First-principles data

[r2SCAN+rVV10] vitreous Si₄O₅N₂, reaction Si-O + NH3 → Si-NH2 + H-O of one molecule with one Si-O bond, at one 1.61 Å bond picked as typical, with the attacked Si bonded to 3 O and 1 N, and the leaving O to 2 Si at an angle of 131° to the bond, before the molecule comes (remark: a learned potential made the glass): net atomic charge on the attacked Si (Bader) = 3.21 e, Bader charge on the leaving O atom = -1.63 e
[r2SCAN+rVV10] organosilicate glass (SiCOH) with CH3/Si = 1 (Si₂₂C₂₂O₃₃H₆₆ model), reaction Si-CH3 + H2 → Si-H + CH4 of one molecule with one Si-CH3 bond, transition state of attack on Si (linked to 3 O, 1 C) with C leaving (linked to 3 H, 1 Si, at 110°/111°/113° to the bond), for one representative linkage of 1.84 Å (remark: the glass is a bond-switching model; other bonds change too): net atomic charge on the attacked Si (Bader) = 3.19 e, Bader charge on the leaving C atom = -0.51 e, q_Bader(attacking H of the molecule) = -0.52 e, atoms-in-molecules (AIM) net charge of the transferred hydrogen = 0.10 e
[r2SCAN+rVV10] amorphous SiO₂ (OH/Si = 1/6, modeled as Si₃₆O₇₅H₆), reaction Si-OH + NH3 → Si-NH2 + H2O of one molecule with one Si-OH bond, at one 1.61 Å bond picked as typical, with the attacked Si bonded to 4 O, and the leaving O to 1 H and 1 Si at an angle of 119° to the bond, with the molecule beside it, before it reacts (remark: the glass is a bond-switching model): net atomic charge on the attacked Si (Bader) = 3.25 e, Bader charge on the leaving O atom = -1.45 e, Bader effective charge of the N atom originating from the molecule = -1.26 e, atoms-in-molecules (AIM) net charge of the transferred hydrogen = 0.45 e
[r2SCAN+rVV10] Si₃₂P₄O₇₄ supercell representing PSG with Si/P = 8, reaction Si-O + NH3 → Si-NH2 + H-O of one molecule with one Si-O bond, at one 1.63 Å bond picked for a low transition state and for a low product, with the attacked Si bonded to 4 O, and the leaving O to 1 P and 1 Si at an angle of 155° to the bond, before the molecule comes (remark: the glass is a bond-switching model): net atomic charge on the attacked Si (Bader) = 3.27 e, Bader charge on the leaving O atom = -1.60 e
[r2SCAN+rVV10] amorphous SiCN:H with a hydrogen content of 39 at.% (simulation cell Si₃₆N₂₂C₂₈H₅₄), reaction Si-CH3 + H2O → Si-OH + CH4 of one molecule with one Si-CH3 bond, at one 1.87 Å bond picked as typical, with the attacked Si bonded to 1 H and 3 C, and the leaving C to 3 H and 1 Si at angles of 105°, 113° and 114° to the bond, before the molecule comes (remark: the glass is a bond-switching model): net atomic charge on the attacked Si (Bader) = 2.74 e, Bader charge on the leaving C atom = -0.72 e
[r2SCAN+rVV10] organosilicate glass (SiCOH) with two methyl groups to three Si (modelled as Si27C18O45H54), reaction Si-O + HF → Si-F + H-O of one molecule with one Si-O bond, at one 1.63 Å bond picked as typical, with the attacked Si bonded to 3 O and 1 C, and the leaving O to 2 Si at an angle of 148° to the bond, at the transition state (remark: the glass is a bond-switching model; the highest of 2 saddles): net atomic charge on the attacked Si (Bader) = 3.15 e, Bader charge on the leaving O atom = -1.56 e, Bader effective charge of the F atom originating from the molecule = -0.82 e, atoms-in-molecules (AIM) net charge of the transferred hydrogen = 0.69 e
[r2SCAN+rVV10] Si₂₈B₆P₄O₇₅ glass (a borophosphosilicate with Si, B and P in the atomic proportions 14:3:2), reaction Si-O + HF → Si-F + H-O of one molecule with one Si-O bond, single typical site, bond length 1.62 Å, target Si coordination: 4 O, leaving O coordination: 2 Si, bond angle at O: 143°, molecule alongside but not yet reacted (remark: the glass is a bond-switching model): net atomic charge on the attacked Si (Bader) = 3.28 e, Bader charge on the leaving O atom = -1.63 e, Bader effective charge of the F atom originating from the molecule = -0.79 e, atoms-in-molecules (AIM) net charge of the transferred hydrogen = 0.76 e
[r2SCAN+rVV10] SiN:H (amorphous, H content 20 at.%, model Si₄₄N₆₂H₂₆), reaction Si-N + CH3OH → Si-OCH3 + H-N of one molecule with one Si-N bond, at one 1.76 Å bond picked as typical, with the attacked Si bonded to 4 N, and the leaving N to 1 H and 2 Si at angles of 103° and 121° to the bond, in the product (remark: the glass is a bond-switching model; the attacked bond doesn't fully break): net atomic charge on the attacked Si (Bader) = 3.10 e, Bader charge on the leaving N atom = -1.79 e, Bader effective charge of the O atom originating from the molecule = -1.37 e, atoms-in-molecules (AIM) net charge of the transferred hydrogen = 0.47 e
[r2SCAN+rVV10] organosilicate glass (SiCOH) with 25% of its bridges as Si-CH₂-Si (Si₃₂C₁₆O₄₈H₃₂ model), reaction Si-C + HF → Si-F + H-C of one molecule with one Si-C bond, in the reacted structure, from one site chosen for its low-lying saddle point, scissile bond 1.85 Å, target Si with a first shell of 2 O and 2 C, leaving C with 2 H and 2 Si at 107°, 108° and 120° to the scissile bond (remark: the glass is a bond-switching model): net atomic charge on the attacked Si (Bader) = 3.16 e, Bader charge on the leaving C atom = -0.72 e, Bader effective charge of the F atom originating from the molecule = -0.86 e, atoms-in-molecules (AIM) net charge of the transferred hydrogen = 0.02 e
[r2SCAN+rVV10] hydrogenated amorphous silicon carbide (a-SiC:H, 42 at.% H, Si₄₀C₄₄H₆₀ cell), reaction Si-CH3 + H2O → Si-OH + CH4 of one molecule with one Si-CH3 bond, at one 1.85 Å bond picked for a low transition state, with the attacked Si bonded to 4 C, and the leaving C to 3 H and 1 Si at angles of 105°, 111° and 116° to the bond, with the molecule beside it, before it reacts (remark: the glass is a bond-switching model): net atomic charge on the attacked Si (Bader) = 2.78 e, Bader charge on the leaving C atom = -0.78 e, Bader effective charge of the O atom originating from the molecule = -1.26 e, atoms-in-molecules (AIM) net charge of the transferred hydrogen = 0.60 e
[r2SCAN+rVV10] amorphous silicon oxycarbide with 9% C and no H (modelled as Si42C10O64), reaction Si-O + HCl → Si-Cl + H-O of one molecule with one Si-O bond, at one 1.7 Å bond picked for a low transition state, with the attacked Si bonded to 3 O and 1 C, and the leaving O to 2 Si at an angle of 125° to the bond, in the product (remark: the glass is a bond-switching model): net atomic charge on the attacked Si (Bader) = 3.07 e, Bader charge on the leaving O atom = -1.47 e, Bader effective charge of the Cl atom originating from the molecule = -0.75 e, atoms-in-molecules (AIM) net charge of the transferred hydrogen = 0.67 e
[r2SCAN+rVV10] amorphous SiO2, reaction Si-O + HF → Si-F + H-O of one molecule with one Si-O bond, at one 1.63 Å bond picked as typical, with the attacked Si bonded to 4 O, and the leaving O to 2 Si at an angle of 128° to the bond, with the molecule beside it, before it reacts (remark: a learned potential made the glass): net atomic charge on the attacked Si (Bader) = 3.26 e, Bader charge on the leaving O atom = -1.63 e, Bader effective charge of the F atom originating from the molecule = -0.79 e, atoms-in-molecules (AIM) net charge of the transferred hydrogen = 0.76 e
[r2SCAN+rVV10] a-Si:H (10% H, H₁₂Si₁₀₈ cell), reaction Si-H + H2 → Si-H + H2 of one molecule with one Si-H bond, at one 1.5 Å bond picked as typical, with the attacked Si bonded to H at 1.50, Si at 2.38, Si at 2.39 and Si at 2.41 Å, and the leaving H to 1 Si, with the molecule beside it, before it reacts (remark: a learned potential made the glass): net atomic charge on the attacked Si (Bader) = 0.60 e, Bader charge on the leaving H atom = -0.64 e, q_Bader(attacking H of the molecule) = 0.00 e, atoms-in-molecules (AIM) net charge of the transferred hydrogen = -0.03 e
[r2SCAN+rVV10] a-SiBCN (8 at.% H, Si₂₈B₂₄N₅₄C₈H₁₀ supercell), reaction Si-C + HF → Si-F + H-C of one molecule with one Si-C bond, final state of the reaction at one representative bond, initial d(Si–C) = 1.96 Å, attacked Si bound to 3 N + 1 C, leaving C to 1 B + 3 Si, initial angles to the bond at C = 80°, 108°, 134° (remark: the glass is a bond-switching model; other bonds change too; the molecule splits at another bond first): net atomic charge on the attacked Si (Bader) = 3.13 e, Bader charge on the leaving C atom = -1.96 e, Bader effective charge of the F atom originating from the molecule = -0.90 e, atoms-in-molecules (AIM) net charge of the transferred hydrogen = -0.07 e
[r2SCAN+rVV10] vitreous Si₂N₂O, reaction Si-N + H2 → Si-H + H-N of one molecule with one Si-N bond, FS of the reaction at a single 1.77 Å bond chosen for low E_TS, 4 N around the attacked Si and 3 Si around the leaving N, its other bonds at 120° and 132° to this one (remark: a learned potential made the glass): net atomic charge on the attacked Si (Bader) = 2.99 e, Bader charge on the leaving N atom = -1.95 e, q_Bader(attacking H of the molecule) = -0.68 e, atoms-in-molecules (AIM) net charge of the transferred hydrogen = 0.41 e
[r2SCAN+rVV10] vitreous Zn₂SiO₄, reaction Si-O + HF → Si-F + H-O of one molecule with one Si-O bond, at one 1.63 Å bond picked as typical, with the attacked Si bonded to 4 O, and the leaving O to 1 Si and 2 Zn at angles of 122° and 129° to the bond, before the molecule comes (remark: a learned potential made the glass): net atomic charge on the attacked Si (Bader) = 3.22 e, Bader charge on the leaving O atom = -1.48 e
[r2SCAN+rVV10] a-SiOCN (11 at.% H, Si₄₀O₄₀N₁₈C₁₀H₁₄ supercell), reaction Si-C + HF → Si-F + H-C of one molecule with one Si-C bond, at one 1.86 Å bond picked as typical, with the attacked Si bonded to 2 O, 1 N and 1 C, and the leaving C to 2 H and 2 Si at angles of 109°, 110° and 112° to the bond, before the molecule comes (remark: the glass is a bond-switching model): net atomic charge on the attacked Si (Bader) = 3.12 e, Bader charge on the leaving C atom = -1.48 e
[r2SCAN+rVV10] amorphous carbon-doped silicon oxide (SiCOH) with a methyl/Si molar ratio of one third (represented by Si₃₀C₁₀O₅₅H₃₀), reaction Si-CH3 + NH3 → Si-NH2 + CH4 of one molecule with one Si-CH3 bond, transition state of attack on Si (linked to 3 O, 1 C) with C leaving (linked to 3 H, 1 Si, at 109°/111°/112° to the bond), for one representative linkage of 1.83 Å (remark: the glass is a bond-switching model): net atomic charge on the attacked Si (Bader) = 3.17 e, Bader charge on the leaving C atom = -0.52 e, Bader effective charge of the N atom originating from the molecule = -1.48 e, atoms-in-molecules (AIM) net charge of the transferred hydrogen = 0.45 e
[r2SCAN+rVV10] fluorosilicate glass (SiOF) with 7% F (modelled as Si36F8O68), reaction Si-O + NH3 → Si-NH2 + H-O of one molecule with one Si-O bond, at one 1.62 Å bond picked as typical, with the attacked Si bonded to 4 O, and the leaving O to 2 Si at an angle of 150° to the bond, before the molecule comes (remark: the glass is a bond-switching model): net atomic charge on the attacked Si (Bader) = 3.28 e, Bader charge on the leaving O atom = -1.64 e
[r2SCAN+rVV10] amorphous SiCN:H with a hydrogen content of 21 at.% (simulation cell Si₄₆N₃₂C₂₆H₂₈), reaction Si-C + HF → Si-F + H-C of one molecule with one Si-C bond, at one 1.96 Å bond picked for a low transition state, with the attacked Si bonded to 1 N and 3 C, and the leaving C to 4 Si at angles of 85°, 110° and 132° to the bond, with the molecule beside it, before it reacts (remark: the glass is a bond-switching model): net atomic charge on the attacked Si (Bader) = 2.73 e, Bader charge on the leaving C atom = -2.64 e, Bader effective charge of the F atom originating from the molecule = -0.81 e, atoms-in-molecules (AIM) net charge of the transferred hydrogen = 0.71 e
[r2SCAN+rVV10] silicon-rich hydrogenated amorphous silicon nitride (SiN:H) with 13% H (modelled as Si52N56H16), reaction Si-N + NH3 → Si-NH2 + H-N of one molecule with one Si-N bond, at one 1.78 Å bond picked for a low transition state, with the attacked Si bonded to 3 N and 1 Si, and the leaving N to 3 Si at angles of 103° and 113° to the bond, before the molecule comes (remark: the glass is a bond-switching model): net atomic charge on the attacked Si (Bader) = 2.72 e, Bader charge on the leaving N atom = -2.29 e
[r2SCAN+rVV10] vitreous MgSiO₃, reaction Si-O + HF → Si-F + H-O of one molecule with one Si-O bond, at one 1.62 Å bond picked for a low product, with the attacked Si bonded to 4 O, and the leaving O to 1 Si and 2 Mg at angles of 91° and 170° to the bond, before the molecule comes (remark: a learned potential made the glass): net atomic charge on the attacked Si (Bader) = 3.21 e, Bader charge on the leaving O atom = -1.64 e
[r2SCAN+rVV10] vitreous Hf₂Si₂O₅N₂, reaction Si-O + H2O → Si-OH + H-O of one molecule with one Si-O bond, at one 1.7 Å bond picked as typical, with the attacked Si bonded to 3 O and 1 N, and the leaving O to 2 Si and 1 Hf at angles of 121° and 127° to the bond, with the molecule beside it, before it reacts (remark: a learned potential made the glass; other bonds change too): net atomic charge on the attacked Si (Bader) = 3.20 e, Bader charge on the leaving O atom = -1.63 e, Bader effective charge of the O atom originating from the molecule = -1.38 e, atoms-in-molecules (AIM) net charge of the transferred hydrogen = 0.65 e
[r2SCAN+rVV10] amorphous Si₄₀O₇₀ (SiOₓ, x = 1.75), reaction Si-O + HF → Si-F + H-O of one molecule with one Si-O bond, single typical site, bond length 1.62 Å, target Si coordination: 4 O, leaving O coordination: 2 Si, bond angle at O: 125°, molecule alongside but not yet reacted (remark: the glass is a bond-switching model): net atomic charge on the attacked Si (Bader) = 3.26 e, Bader charge on the leaving O atom = -1.63 e, Bader effective charge of the F atom originating from the molecule = -0.79 e, atoms-in-molecules (AIM) net charge of the transferred hydrogen = 0.75 e